Calculated properties

With RPBE, we obtain for Mg migration along the coincidence-lattice interface of Rh(111) with Si-terminated 3C-SiC(111) (4:3 heterointerface supercell, azimuthal angle 30°, misfit strain of 0.7% and 0.7% accommodated in SiC) (remark: the same calculation in r2SCAN missed its lab check; an idealized interface) an Ea along [-101], with any defect formation energy included of 2.97 eV, an Ea along [1-21], with any defect formation energy included of 2.97 eV, an activation energy in the easiest direction minus the bulk value of -0.35 eV and an activation energy in the easiest direction minus the bulk value, plus the segregation energy of -0.62 eV. Calculations on B diffusion along the coincidence interface of Ir(111) with Si-terminated 3C-SiC(111) (matched at 4:3 surface cells, rotated by 30°, SiC strained by 1.9% and 1.9%) with RPBE (remark: the same calculation in r2SCAN missed its lab check; an idealized interface) yield an Ea along [-101], with any defect formation energy included of 1.99 eV, an Ea along [1-21], with any defect formation energy included of 1.99 eV, an activation energy in the easiest direction minus the bulk value of -0.27 eV and an activation energy in the easiest direction minus the bulk value, plus the segregation energy of -1.32 eV. With r²SCAN, we obtain for Pt diffusion in bulk Ru (remark: this method missed its lab check) a Q (formation + migration) of 5.03 eV. Calculations on intergranular diffusion of Cl along the Σ13 (510)[001] symmetric tilt grain boundary of bcc Mo with PBEsol (remark: the same calculation in r2SCAN missed its lab check) yield an Ea along [001], with any defect formation energy included of 1.25 eV. Calculations on Ru diffusion along the coincidence interface of Rh(111) with Al-terminated α-Al2O3(0001) (3:1 heterointerface supercell, azimuthal angle 30°, misfit strain of -2.2% and -2.2% accommodated in Al2O3) with RPBE (remark: the same calculation in r2SCAN missed its lab check; an idealized interface; not relaxed in its magnetic state; the cell's two interfaces act on each other across the thin layer) yield an Ea along [-101], with any defect formation energy included of 2.90 eV, an Ea along [1-21], with any defect formation energy included of 2.90 eV, an activation energy in the easiest direction minus the bulk value of -0.86 eV and an activation energy in the easiest direction minus the bulk value, plus the segregation energy of -0.96 eV. Calculations on Be diffusion along the Σ11 (113)[1-10] symmetric tilt grain boundary in fcc Rh with PBEsol (remark: the same calculation in r2SCAN missed its lab check) yield an Ea along [1-10], with any defect formation energy included of 2.63 eV, an Ea along [33-2], with any defect formation energy included of 3.01 eV, an activation energy in the easiest direction minus the bulk value of -0.73 eV and an activation energy in the easiest direction minus the bulk value, plus the segregation energy of -0.91 eV. Calculations on Ta diffusion along the coincidence interface of Ru(0001) with Ti-terminated TiN(111) (matched at 16:13 surface cells, rotated by 13.9°, TiN strained by 0.3% and 0.3%) with RPBE (remark: the same calculation in r2SCAN missed its lab check; an idealized interface) yield an Ea along [2-1-10], with any defect formation energy included of 3.98 eV, an Ea along [01-10], with any defect formation energy included of 3.98 eV, an activation energy in the easiest direction minus the bulk value of -0.77 eV and an activation energy in the easiest direction minus the bulk value, plus the segregation energy of -0.93 eV. Calculations on B diffusion along a Σ9 symmetric tilt grain boundary in bcc W with (114) boundary plane and [1-10] tilt axis with PBEsol (remark: the same calculation in r2SCAN missed its lab check) yield an Ea along [1-10], with any defect formation energy included of 2.15 eV, an Ea along [22-1], with any defect formation energy included of 4.35 eV, an activation energy in the easiest direction minus the bulk value of 0.55 eV and an activation energy in the easiest direction minus the bulk value, plus the segregation energy of -3.60 eV. With r²SCAN, we obtain for F diffusion along the coherent interface of W(001) with TiN(001) (matched at 1:1 surface cells, rotated by 0°, TiN strained by 5.9% and 5.9%) (remark: this method missed its lab check; an idealized interface; metastable, as the host can rebuild around the defect) an Ea along [010], with any defect formation energy included of 0.73 eV, an Ea along [-100], with any defect formation energy included of 0.73 eV, an activation energy in the easiest direction minus the bulk value of -0.23 eV and an activation energy in the easiest direction minus the bulk value, plus the segregation energy of -2.34 eV. With r²SCAN, we obtain for lateral Si diffusion within the coincidence-lattice interface of Al(111) on Ti-terminated TiN(111) (13:12 heterointerface supercell, azimuthal angle 16.1°, misfit strain of -1.7% and -1.7% accommodated in TiN) (remark: this method missed its lab check; an idealized interface) an Ea along [-101], with any defect formation energy included of 1.54 eV and an Ea along [1-21], with any defect formation energy included of 1.54 eV. With PBEsol, we obtain for Ag diffusion along the coincidence interface of Cu(111) with bcc Ta(110) (near-coincidence match 14:10, rotated through 10.2°, Ta layer strained in plane by 3.1% and -2.7%) (remark: the same calculation in r2SCAN missed its lab check; an idealized interface) an Ea along [-101], with any defect formation energy included of 1.58 eV, an Ea along [1-21], with any defect formation energy included of 1.58 eV, an activation energy in the easiest direction minus the bulk value of -0.34 eV and an activation energy in the easiest direction minus the bulk value, plus the segregation energy of -0.51 eV. With RPBE, we obtain for Ge diffusion along the coincidence interface of Cu(111) with Si-terminated 3C-SiC(111) (matched at 13:9 surface cells, rotated by 13.9°, SiC strained by -1.4% and -1.4%) (remark: the same calculation in r2SCAN missed its lab check; an idealized interface) an Ea along [-101], with any defect formation energy included of 1.62 eV, an Ea along [1-21], with any defect formation energy included of 1.62 eV, an activation energy in the easiest direction minus the bulk value of 0.10 eV and an activation energy in the easiest direction minus the bulk value, plus the segregation energy of -0.29 eV.